## double perovskite Ba2MgTeO6, ion: Mn2+
r²SCAN+U, scaled to measurement results
r²SCAN+U emission energy E_em of Mn²⁺: 2.158 eV

## orthorhombic AgInTeSe in I2_12_12_1
HSEsol results
cell volume per atom: 29.9 Å3/atom